## LaNi (No. 63)
r2SCAN results
high-energy cut-off of the phonon spectrum: 19 meV

## CsSO3F (P21/c)
r2SCAN results
root-mean-square displacement of cesium atoms along a at 298 K: 0.166 Å
root-mean-square displacement of cesium atoms along b at 298 K: 0.163 Å
rms vibrational amplitude of cesium in the c direction at 298 K: 0.162 Å
root-mean-square displacement of sulfur atoms along a at 298 K: 0.153 Å
root-mean-square displacement of sulfur atoms along b at 298 K: 0.152 Å
rms vibrational amplitude of sulfur in the c direction at 298 K: 0.162 Å

## Dy-211 (BaDy$_2$CuO$_5$), at a temperature of 300 K
r2SCAN results
third-order anharmonic force in classically sampled thermal configurations as a percent of the harmonic force: 15
four-phonon scattering as a percentage of all scattering of heat-carrying phonons: 6
coherences' conductivity κ$_C$ as a percentage of total lattice thermal conductivity: 11

## Mg$_3$HgSe$_4$ (No. 31)
r2SCAN+rVV10 results
magnesium phonon band centre: 249 cm-1
mercury phonon band centre: 59 cm-1
selenium phonon band centre: 137 cm-1

## YbTaO$_4$ (No. 13), at a temperature of 600 K
r2SCAN results
κ$_{ph}$: 3.3 W/(m K)
lattice thermal conductivity without isotope scattering: 3.3 W/(m K)
lattice thermal conductivity κ$_L$ for 100 nm grains: 2.8 W/(m K)
lattice thermal diffusivity (D$_{lat}$): 1.0 mm²/s
volumetric heat capacity at constant volume: 3.22 MJ/(m³ K)
heat-capacity-weighted anharmonic linewidth (% of frequency): 4.4

## β-NaFeO2-type ZnGeN$_2$, at a temperature of 600 K
r2SCAN results
50% thermal conductivity accumulation frequency: 75 cm-1
90% thermal conductivity accumulation frequency: 145 cm-1

## Bi$_2$Ge$_3$Te$_6$ (No. 160)
r2SCAN + SOC results
remark: The undoped crystal's own electrons and holes change the coefficient by 10 μV/K or more up to 10²⁰ per cm³ at 300 K, up to 10²⁰ at 600 K and up to 10²⁰ at 900 K, and the second set's often at heavier doping and lower temperature too. Those values, of which some even have their sign reversed, hang on the overlap, and on giving electrons and holes the same relaxation time. r2SCAN can close a real gap. HSE06 gives these bands no gap
n$_i$ at 300 K: 3.9e+19 per cm³
n$_i$ at 600 K: 1.1e+20 per cm³
n$_i$ at 900 K: 2.1e+20 per cm³

## Al2SnO(BO3)2 (R32), holes
r2SCAN + SOC results
remark: The holes are so heavy that they may hop rather than move in bands, which the calculation assumes
thermopower at 600 K for a doping level of 1e+18 cm⁻³: 820 uV/K
thermopower at 600 K for a doping level of 1e+19 cm⁻³: 622 uV/K
thermopower at 600 K for a doping level of 1e+20 cm⁻³: 423 uV/K
thermopower at 600 K for a doping level of 1e+21 cm⁻³: 221 uV/K